Calculated properties

Calculations on monoclinic Sr₂InSn₂ (space group C2/m, no. 12) with r²SCAN yield a shortest In–Sn bond length of 2.98 Å, a minimum Sn–Sn interatomic distance of 3.01 Å and a shortest Sr–Sn bond length of 3.35 Å.

With r²SCAN, we obtain for alpha-Rh₂As an unscreened Drude plasma energy of 6.31 eV, a lowest bulk plasmon energy of 12.80 eV, a percentage of solar radiation absorbed by an opaque slab of 43 %, a T_vis of a 10 nm film of 26 % and an average interband ε₂ between 800 and 2500 nm of 14.

With r2SCAN shifted to the HSE06 gap + spin-orbit coupling, we obtain for triclinic BiMgO(AsO₄) (space group P1̄, no. 2) a refractive index n (λ → ∞) of 1.91, a high-frequency dielectric constant ε_∞ of 3.65, an index of refraction at 589 nm of 1.96, a zero-frequency electronic birefringence Δn(0) of 0.083, a birefringence at 589 nm of 0.091 and an Abbe coefficient of 25.

With r2SCAN+U, we obtain for tetragonal Ba₂VSi₂O₈ (space group P4bm, no. 100) a net spin moment of 0.00 μ_B/atom.

Calculations on monoclinic Li₃CeNp₂S₆ (space group C2/m, no. 12) with r²SCAN yield a shortest Li–S bond length of 2.73 Å, a shortest Np–S bond length of 2.81 Å and a shortest Ce–S bond length of 2.84 Å.

With r²SCAN, we obtain for rhombohedral CaPb(CO₃)₂ (space group R3̄, no. 148) a V_zz(C) of 3.01 ×10²¹ V/m², a η_Q(C) of 0.00, a V_zz(O) of 11.9 ×10²¹ V/m², a η_Q(O) of 0.94, an absolute value of the nuclear quadrupole coupling constant of oxygen of 7.34 MHz and a maximum oxygen nuclear quadrupole resonance (NQR) frequency of 1.96 MHz.

With r²SCAN, we obtain for La6PuO12 (space group R-3) an effective density of states for holes at room temperature of 7.2e+20 cm^-3, a valence-band separation E_v1 − E_v2 within the VBM spin channel of 0.68 eV and an E_VBM − E_VBM(opposite spin) of 0.81 eV.

With r2SCAN+U, we obtain for triclinic Sr₂MnMoO₆ (space group P1, no. 1) an elastic constant C44 of 57.5 GPa, an elastic constant C55 of 74.6 GPa, an elastic constant C66 of 71.8 GPa, an elastic constant C14 of -14.2 GPa, an elastic constant C15 of -8.5 GPa and an elastic constant C16 of -7.1 GPa.

With r²SCAN, we obtain for orthorhombic Ti₅Mo₃ (space group Pmm2, no. 25) an imaginary part of the interband dielectric function at 3 eV of 17 and an imaginary part of the interband dielectric function at 5 eV of 12.

With r2SCAN+rVV10, we obtain for monoclinic BiGaSe₃ (space group P2₁/m, no. 11) a Bi 6s electron count per atom (filled states) of 2.0, an occupied Bi 6s band centre relative to the VBM of -10.27 eV, a Bi 6p electron count per atom (filled states) of 2.3, a Ga 4s electron count per atom (filled states) of 1.0, an occupied Ga 4s band centre relative to the VBM of -7.32 eV and a Ga 4p electron count per atom (filled states) of 1.7.

Calculations on hexagonal ZnGa₆Al₂ (space group P6̄m2, no. 187) with r²SCAN yield a Zn 3d electron count per atom (filled states) of 10, a band center ε_3d − E_F of occupied Zn states of -7.73 eV, a Ga 4s electron count per atom (filled states) of 1.2, a band center ε_4s − E_F of occupied Ga states of -5.36 eV, a Ga 4p electron count per atom (filled states) of 1.9 and a band center ε_4p − E_F of occupied Ga states of -4.46 eV.

With r²SCAN, we obtain for Pd5CuAg4 (space group P4/mmm) a bare plasma frequency ω_pl of 6.70 eV, a root-mean-square Fermi velocity of 8.23 ×10⁵ m/s, a product of electrical resistivity ρ and carrier mean free path λ of 9.77 ×10⁻¹⁶ Ω m², a minimum plasma frequency of 6.01 eV, a largest principal plasma frequency of 7.02 eV and a resistivity scaling figure of merit ρλ for the best axis of 8.39 ×10⁻¹⁶ Ω m².

Calculations on tetragonal AgTeOF₃ (space group P4₂/n, no. 86) with r²SCAN yield an elastic constant C16 of -2.3 GPa.

With r2SCAN+rVV10, we obtain for monoclinic BaAg₂SiSe₂S₂ (space group C2, no. 5) a V_zz(Ag) of -11.9 ×10²¹ V/m², a η_Q(Ag) of 0.72, a V_zz(Ba) of -3.79 ×10²¹ V/m², a η_Q(Ba) of 0.17, an absolute value of the nuclear quadrupole coupling constant of barium of 21.6 MHz and a maximum barium nuclear quadrupole resonance (NQR) frequency of 10.9 MHz.

With r2SCAN+rVV10, we obtain for C3H3N7O3 (space group P-1) a slope of E_g versus pressure of -117 meV/GPa, a calculated band gap volume deformation potential of 1.79 eV, a calculated logarithmic volume derivative of the minimum direct bandgap of 1.45 eV and a bulk modulus of 15.3 GPa.

With r²SCAN, we obtain for hexagonal Hf₃RhIr₂Al₃ (space group P6̄2m, no. 189) a ratio of absorption cross-section to particle volume for a small sphere suspended in water at wavelengths of 400 to 700 nm of 12 μm²/μm³ and a ratio of absorption cross-section to particle volume for a small sphere suspended in water at wavelengths of 700 to 1350 nm of 6.3 μm²/μm³.